Simulation summary

[r2SCAN+rVV10] CsCaAs(201) surface (space group #62): surface energy γ = 0.48 J/m2
[r²SCAN] Mg₃CuZn₂As₄(111̄) surface (space group #6): surface energy γ = 0.52 J/m2
[r²SCAN] Be (space group Im-3m), (321) surface: surface energy γ = 1.31 J/m2 [experiment: Be (hcp, P63/mmc): mean surface energy = 1 J/m²]
[r2SCAN+rVV10] AuPbSn(0001) surface (space group #186): surface energy γ = 0.51 J/m2
[r2SCAN+rVV10] KGeSiH (space group P3m1), (11-21) surface (remark: may be polar): surface energy γ = 0.72 J/m2
[r²SCAN] WRe2Os2 (space group R-3m), (0001) surface: surface energy γ = 2.97 J/m2
[GGA-PBE] Lu₂YON₂(010) surface (space group #71): surface energy γ = 1.36 J/m2
[r²SCAN] BaNd2CuO5 (space group P4/mbm), (101) surface: surface energy γ = 1.10 J/m2
[r²SCAN] PdTlPb(010) surface (space group #69): surface energy γ = 0.49 J/m2
[r2SCAN+rVV10] BaNiPb₃(101) surface (space group #107), treated as non-magnetic: surface energy γ = 0.84 J/m2
[r²SCAN] HfIr2Pt (space group P4/mmm), (111) surface: surface energy γ = 2.59 J/m2
[r2SCAN+rVV10] BaSrPt (space group F-43m), (110) surface: surface energy γ = 0.63 J/m2
[r²SCAN] CaCuAs(101̄3) surface (space group #194): surface energy γ = 1.01 J/m2
[r²SCAN] CuAl2-type Ta₂Ni(110) surface, treated as non-magnetic: surface energy γ = 2.96 J/m2
[GGA-PBE] YThN₂(101̄4) surface (space group #166): surface energy γ = 1.02 J/m2
[r2SCAN+rVV10] half-Heusler ZrPdPb(100) surface: surface energy γ = 1.73 J/m2
[r2SCAN+rVV10] chalcopyrite zinc silicon arsenide(211) surface (space group #122): surface energy γ = 1.05 J/m2
[r²SCAN] Ba₃Rh₇B₆(111) surface (space group #22): surface energy γ = 1.07 J/m2
[r²SCAN] KAc4As2Te3 (space group R-3m), (0001) surface, another cut: surface energy γ = 0.61 J/m2
[r2SCAN+rVV10] NaCaP(111) surface (space group #216) (remark: may be polar): surface energy γ = 0.68 J/m2
[r2SCAN+rVV10] Zr₂Au(103) surface (space group #139) (remark: perhaps lowered by a distortion): surface energy γ = 1.79 J/m2
[r²SCAN] niobium diarsenide(201̄) surface (space group #12): surface energy γ = 1.10 J/m2
[GGA-PBE] BaAl2 (space group Fd-3m), (111) surface, another cut: surface energy γ = 0.61 J/m2
[r²SCAN] HoCuSi(101̄2) surface (space group #194): surface energy γ = 1.41 J/m2